{"compound": "HfWSi", "space_group": "Pnma", "system": "Sn on the Si site, 1 out of 8", "method": "DFT-LDA", "N(E) within ~0.4 eV of EF [states/eV per atom]": 0.416}
{"compound": "SrSc2In3", "space_group": "P4/mmm", "system": "neutral Sc-on-In antisite (13-fold site), 24-atom cell", "method": "DFT (PBEsol)", "N(E) within ~0.4 eV of EF [states/eV per atom]": 0.891}
{"compound": "MgAu2Sn", "space_group": "P4/mmm", "system": "Li substituting for Au, 1 in 16", "method": "HSE06 hybrid DFT", "N(E) within ~0.4 eV of EF [states/eV per atom]": 0.298}
{"compound": "HfPd2Te6", "space_group": "P-3m1", "system": "I on the Te site (site 2 of 3), 1 out of 24", "method": "rVV10", "N(E) within ~0.4 eV of EF [states/eV per atom]": 0.523}
{"compound": "HfPd9Sn2", "space_group": "P4/mmm", "system": "As on the Sn site, 1 out of 4", "method": "DFT-LDA", "N(E) within ~0.4 eV of EF [states/eV per atom]": 0.336}
{"compound": "ScCoAl5", "space_group": "P4/mmm", "system": "Fe substituting for Co, 1 in 4", "method": "HSE06 hybrid DFT", "N(E) within ~0.4 eV of EF [states/eV per atom]": 0.270}
{"compound": "FeMnAl2", "space_group": "P4/mmm", "system": "Pt substituting for Fe, 1 in 8", "method": "DFT (PBEsol)", "N(E) within ~0.4 eV of EF [states/eV per atom]": 0.824, "spin polarization around the Fermi energy [%]": -37.14, "total magnetization of the cell [Bohr magnetons]": 17.8, "largest single-site spin moment (m_max) [Bohr magnetons]": 2.244}
{"compound": "MnPd3", "space_group": "P63/mmc", "system": "neutral O interstitial, 24-atom cell", "method": "DFT (PBEsol)", "N(E) within ~0.4 eV of EF [states/eV per atom]": 0.955, "spin polarization around the Fermi energy [%]": 16.94, "total magnetization of the cell [Bohr magnetons]": 26.46, "largest single-site spin moment (m_max) [Bohr magnetons]": 3.893}
{"compound": "Pt2CuAl", "space_group": "Pmmm", "system": "neutral vacancy on the Cu sublattice, 32 atoms per supercell", "method": "HSE03", "N(E) within ~0.4 eV of EF [states/eV per atom]": 0.226}
{"compound": "NiAs-type ScTe", "system": "Pb on the Sc site, 1 out of 24", "method": "AM05", "N(E) within ~0.4 eV of EF [states/eV per atom]": 0.825}
{"compound": "Hf6MnAs2", "space_group": "P-62m", "method": "r2SCAN meta-GGA", "N(E) within ~0.4 eV of EF [states/eV per atom]": 0.620, "spin polarization around the Fermi energy [%]": -3.77, "largest single-site spin moment (m_max) [Bohr magnetons]": 1.921}
{"compound": "Ba3Mg2Al7", "space_group": "R-3m", "system": "Cd on the Al site (6-fold site), 1 out of 28", "method": "r2SCAN meta-GGA", "N(E) within ~0.4 eV of EF [states/eV per atom]": 0.434}
{"compound": "MgCo6GaC2", "space_group": "Fm-3m", "method": "DFT-LDA", "N(E) within ~0.4 eV of EF [states/eV per atom]": 0.954, "largest single-site spin moment (m_max) [Bohr magnetons]": 0.001}
{"compound": "Sc2CoP", "space_group": "Amm2", "method": "BLYP", "N(E) within ~0.4 eV of EF [states/eV per atom]": 0.700}
{"compound": "TiSi2", "space_group": "P3_212", "system": "Ga on the Ti site, 1 out of 9", "method": "r2SCAN meta-GGA", "N(E) within ~0.4 eV of EF [states/eV per atom]": 0.364}
{"compound": "Zr5C3Sn2", "space_group": "C2/m", "system": "S on the C site (site 2 of 2), 1 out of 9", "method": "r2SCAN meta-GGA", "N(E) within ~0.4 eV of EF [states/eV per atom]": 0.363}